{"formula": "tetragonal Rb4OBr2", "sg": "I4/mmm, #139", "case": "(100) surface, thickness t = 5.4 Å", "xc": "PBEsol+D3", "theoretical band gap [eV]": 1.39}
{"formula": "ramsdellite-type TiO2", "case": "Ir(Ti), 1 in every 8 substituted", "xc": "LDA+U", "cell spin magnetic moment [Bohr magnetons]": 1, "highest spin moment of any atom [Bohr magnetons]": 0.565}
{"formula": "monoclinic Cd3ZnS3Te", "sg": "Cm, #8", "case": "(010) surface, thickness t = 8.3 Å", "xc": "EV93", "E_vac − E_CBM [eV]": 3.32}
{"formula": "monoclinic YSc3Al2N6", "sg": "Cm, #8", "xc": "MACE-MPA-0 (machine-learned potential)", "transverse elastic wave velocity in the polycrystal [km/s]": 4.352, "Debye temperature from elastic constants [K]": 646.0}
{"formula": "triclinic Ti4Nb2Mo", "sg": "P-1, #2", "xc": "DFT (r2SCAN)", "cell length a [Å]": 2.860, "b [Å]": 6.951, "c-axis lattice parameter [Å]": 7.000, "mass density [g cm⁻³]": 6.569, "average nearest-neighbor distance [Å]": 2.672, "minimum distance between any two atoms [Å]": 2.618}
{"formula": "monoclinic Sc3Zn4Al2", "sg": "C2/m, #12", "xc": "PET-OMAD-S (machine-learned potential)", "bulk modulus B [GPa]": 81}
{"formula": "hexagonal Ba3V2O3S4", "sg": "P6_3, #173", "case": "Sc(V) (3-fold site), 1 in every 4 substituted", "xc": "DFT (r2SCAN)", "DOS within ~0.4 eV of EF [states/eV per atom]": 0.164, "spin polarization near the Fermi level [%]": 83.39, "cell spin magnetic moment [Bohr magnetons]": 1.999, "highest spin moment of any atom [Bohr magnetons]": 1.231}
{"formula": "V2Al3", "case": "slab model of the (100) surface, approx. thickness: 9 Å, orientation: {310} (parent cubic basis), substitution: Ga for outermost Al", "xc": "DFT-PBEsol", "average nearest-neighbor distance [Å]": 2.529, "thickness d from the bottommost to the topmost atom [Å]": 7.603, "separation between a replacement atom and the closest atom in the rest of the thin film [Å]": 2.516}